Calculated properties

At the DD-PBE0 on HSE06 geometries level, the Hf–vacancy complex (HfAl–VAl) in α-Al$_{2}$O$_{3}$ in R$\bar{3}$c, No. 167 (charge 0, spin 1, about C1 symmetry, nucleus: Hf with 6 O at 1.90 to 2.25 Å, part of the defect, 3.48 Å from the atom with the most spin) (remark: the isotropic part lacks core polarization) shows an isotropic component of the ¹⁷⁷Hf hyperfine tensor of -0.42 MHz and a dipolar ¹⁷⁷Hf hyperfine coupling constant T (A∥ = a$_{iso}$ + 2T) of 0.04 MHz.
According to HSE06, a Si atom (bonded to 3 O at 1.59 to 1.65 Å and 1 N at 1.72 Å; 3.5 Å from the defect's centre; 1.7 Å into the amorphous SiO2 from the interface at the Si face (0001) of 4H-SiC) at interstitial H (charge +1; 1.4 Å into the amorphous SiO2 from the interface at the Si face (0001) of 4H-SiC) in a stack of N-incorporated SiO$_{2}$ on the polar surfaces of 4H-SiC (remark: one small model of the interface) has an IAO partial charge on Si in the ground state of 1.72 e.
According to DD-RSH-CAM, a substitutional Pd impurity at the Zn site (PdZn) in zinc-blende ZnSe has an E$_{ZPL}$ (hole capture, initial charge -1) of 1.57 eV, a d$_{FC}$ (hole capture, initial charge state -1) of 0.29 eV, a mean phonon energy ħω for hole capture at q = -1 of 21 meV, a S (Huang–Rhys, lower bound) for h⁺ capture at q = -1 of 13.8, a classical barrier for nonradiative hole capture in charge state -1 of 1.44 eV and a luminescence band maximum for radiative capture of a hole by the defect with charge -1 of 1.28 eV.
According to r2SCAN, the O atom (of those within 4 Å) whose 1s level changes most at an O vacancy holding one H (charge -1; with two electrons trapped on metals) in amorphous In-Ga-Zn oxide (In:Ga:Zn = 1:1:2) (remark: such values missed their lab check; a learned potential made the glass; most sites may ionize in a larger cell; some sites include a lasting rearrangement of the glass; most sites are probably less stable than at charge +1) has a mean magnitude of the ¹⁷O quadrupolar coupling constant C_Q over 29 sites of 3.54 MHz, a min abs(C_Q) of ¹⁷O over 29 sites of 1.13 MHz, a maximum absolute nuclear quadrupole coupling constant C_Q of oxygen-17 among 29 sites of 5.41 MHz, a SD (1σ) of abs(C_Q) for ¹⁷O over 29 sites of 1.24 MHz, an absolute value of C_Q(¹⁷O), averaged over the 3 sites with 1 Ga + 2 Zn coordination of 3.92 MHz and an absolute value of C_Q(¹⁷O), averaged over the 3 sites with 1 Ga + 3 Zn coordination of 2.76 MHz.